C₃Nb₂Zr₂ (C2/m, no. 12) by r2SCAN meta-GGA => atomic volume 13.8 A^3/atom